PBEsol predicts that KVS2 [R3m, No. 160] (using the KVSe2 cell parameters) has a magnetization M of 0.50 μB/atom.